{"formula": "actinium nickel scandium oxide Ac3Ni2ScO9", "sg": "P-3m1, #164", "xc": "HSE06", "calculated energy gap for one spin direction [eV]": 4.37}
{"formula": "titanium vanadium antimonide TiVSb", "sg": "I4/mmm, #139", "case": "121Sb Mössbauer spectrum", "xc": "r2SCAN", "Sb isomer shift δ (vs. InSb) [mm/s]": 2.40, "signed quadrupole coupling constant (QCC) of Sb [mm/s]": 0.69, "EFG tensor eigenvalue V_zz for Sb [×10²¹ V/m²]": -1.56, "EFG asymmetry (Sb)": 0.00}